First-principles data

1. chalcopyrite magnesium germanium diarsenide, (100) biaxial strain, ε = +1.2%: SevenNet-l3i5+D3(BJ) (machine-learned potential) strain energy per atom 1.227 meV per atom, direction-averaged in-plane stress σip (positive for tension) 0.655 GPa
2. Mg4IrPtAl2 (P-6m2), +1% biaxial strain in the (0001) plane: r2SCAN lattice parameter along the a axis 4.366 angstrom, c-axis length 8.591 angstrom, ρ_calc 6.306 g/cc, mean NN distance 2.679 angstrom, shortest Pt nearest-neighbour distance 2.520 angstrom, distance from Pt to its farthest first-shell neighbor 2.520 angstrom
3. WRh (Amm2): PBEsol+DMFT calculated VBM–CBM gap 0.0 eV [expt.: WRh (phase not stated): band gap = 0 eV (a metal, no gap)]
4. RbBaP (F4̄3m): BLYP (remark: without LO-TO splitting) highest Γ-point phonon frequency 151 cm⁻¹
5. Pb₅SnZnSe₇ (R3m): SOGGA11 calculated VBM–CBM gap 0.0 eV
6. Hg₂TlAlCl₄ (Cm): PBEsol cell volume per atom 31 Å³ per atom
7. CuAl₂PSe₂ (I4̄m2): WC (remark: doubtful: it includes the strain energy of another functional's geometry) formation energy per atom -0.6 eV per atom
8. NiPd₂Sn₄ (Cm): PBEsol cell volume per atom 19 Å³ per atom
9. BaLaC (P4/nmm): r2SCAN electronic density of states near the Fermi level (within about 0.2 eV) 0.812 states/eV per atom
10. FePSe (P21/c): r2SCAN (remark: doubtful: the gap is so narrow that the bands may be inverted) conduction-band effective mass 1.75 mₑ
11. TiCo5 (F-43m), +0.75% biaxial strain in the (001) plane: EAM (force field) strain energy per atom 0.896 meV per atom, direction-averaged in-plane stress σip (positive for tension) 1.531 GPa
12. SrB₂S₄ (R3̄), (0001) biaxial strain, ε = +2%: MACE-MPA-0 (machine-learned potential) strain energy per atom 5.086 meV per atom, direction-averaged in-plane stress σip (positive for tension) 1.701 GPa
13. Zr₆NiGe₂ (P6̄2m): GAM cell volume per atom 20 Å³ per atom
14. Zr3NbSb2As2 (P-6m2): PBEsol formation energy per atom -0.9 eV per atom
15. FeNi₅ (P4/mmm): r2SCAN cell volume per atom 11 Å³ per atom
16. Pt₇Ni (Fm3̄m), ferromagnetic (111) planes stacked antiferromagnetically: r2SCAN electronic density of states near the Fermi level (within about 0.4 eV) 1.183 states/eV per atom, largest single-site spin moment (m_max) 1.078 Bohr magnetons